DFT results

As1 Ba1 (P-1, No. 2) | vdW-DF-cx | density of states within about 0.4 eV of the Fermi level 0.182 states/eV per atom
IrRu3Cu2 (P-3m1) | r²SCAN | density of states within about 0.4 eV of the Fermi level 0.887 states/eV per atom
LuPdAl (P31m) | GGA-PBEsol | density of states within about 0.4 eV of the Fermi level 0.615 states/eV per atom
Sr2IrPt3Ga4 (C222), Sn substituting for Ga (site 3 of 3), 1 in 12 | GGA-PBEsol | density of states within about 0.4 eV of the Fermi level 0.454 states/eV per atom
Hf3 S1 Se7 Ti1 (P3m1, No. 156), Li_i⁰ defect, 36-atom cell | rVV10 | density of states within about 0.4 eV of the Fermi level 0.293 states/eV per atom
Cu7 Pd3 (P-1, No. 2), Zn_Pd defect (next to 12 Cu), 1 in 9 | GGA-PBEsol | density of states within about 0.4 eV of the Fermi level 0.341 states/eV per atom
Ge4 Mo1 Nb1 (C2/m, No. 12) | HSE | density of states within about 0.4 eV of the Fermi level 0.258 states/eV per atom
B1 Pt2 (P6_3/mmc, No. 194), Hf_Pt defect, 25% Hf | WC | density of states within about 0.4 eV of the Fermi level 0.612 states/eV per atom
As1 Ni1 Zn1 (F-43m, No. 216), In_Zn defect, 1 in 8 | r²SCAN | density of states within about 0.4 eV of the Fermi level 0.396 states/eV per atom
Ni1 Sn1 Zr4 (P4/mcc, No. 124), V_Sn⁰ defect, 24-atom cell | HISS | density of states within about 0.4 eV of the Fermi level 0.791 states/eV per atom
MgRuCoSi (F-43m) | WC | density of states within about 0.4 eV of the Fermi level 0.668 states/eV per atom
Al1 Fe1 Sc1 (Amm2, No. 38), V_Fe⁰ defect (site 1 of 3), 36-atom cell | r²SCAN | density of states within about 0.4 eV of the Fermi level 0.698 states/eV per atom | spin polarisation near the Fermi level -35.15 % | net spin moment of the cell 19.21 μB | largest spin moment on one atom 2.640 μB
Ag1 Bi1 Mg1 (P4/nmm, No. 129) | HSE | density of states within about 0.4 eV of the Fermi level 0.150 states/eV per atom
Mg3 Rh4 V1 (R-3m, No. 166), Fe_Rh defect (next to 7 Mg, 6 Rh and 1 V), 1 in 16 | HSE | density of states within about 0.4 eV of the Fermi level 0.363 states/eV per atom
ruthenium monoboride (P-6m2, No. 187), Sb_Ru defect, 1 in 18 | r²SCAN+SOC | density of states within about 0.4 eV of the Fermi level 0.273 states/eV per atom
Mo1 Nb1 Se8 W2 (Cm, No. 8), Nb_W⁰ defect (site 2 of 2), 24-atom cell | mBEEF | density of states within about 0.4 eV of the Fermi level 0.422 states/eV per atom